## OH-terminated SiO2(101) (α-cristobalite, single silanols, 4.9 OH nm⁻²), etch step (*O)2SiF2 + NH3(g) → (*O)SiF2(NH2) + *OH (NH3 breaking the Si-O back bond; once the site has reacted with 1 HF), lateral cell size: 1.63 nm²
transition-state theory on RPBE//r²SCAN+rVV10 results
remark: r2SCAN+rVV10 missed its lab check on barriers
log₁₀ of the barrier-crossing rate (s⁻¹ per free site) from the gas phase at 25 °C and 1 Torr: -18.9
log₁₀ of the barrier-crossing rate (s⁻¹ per free site) from the gas phase at 250 °C and 1 Torr: -10.0
log₁₀ of the barrier-crossing rate (s⁻¹ per free site) from the gas phase at 600 °C and 1 Torr: -5.2
log10(k/s⁻¹) for barrier crossing from the adsorbed state at 25 °C: -14.1
log10(k/s⁻¹) for barrier crossing from the adsorbed state at 250 °C: -3.0
log10(k/s⁻¹) for barrier crossing from the adsorbed state at 600 °C: 2.9

## Si(100)(2×1)-H, one H atop each dimer atom, etch step (*Ge)(*Si)(*SiH)SiF + HF(g) → (*Ge)(*SiH)SiF2 + *SiH (HF breaking the Si-Si back bond; Ge in place of one of the site's Si neighbours), in-plane supercell area: 1.18 nm2
transition-state theory on HSE06-D3(BJ)//r²SCAN+rVV10 results
remark: r2SCAN+rVV10 missed its lab check on barriers
log10 r (r in s⁻¹ per free site) from the gas phase at 1 Torr, 25 °C: -19.4
log10 r (r in s⁻¹ per free site) from the gas phase at 1 Torr, 250 °C: -9.8
log10 r (r in s⁻¹ per free site) from the gas phase at 1 Torr, 600 °C: -4.6
log10(k/s⁻¹) from the adsorbed state at 25 °C: -14.7
log10(k/s⁻¹) from the adsorbed state at 250 °C: -3.1
log10(k/s⁻¹) from the adsorbed state at 600 °C: 3.0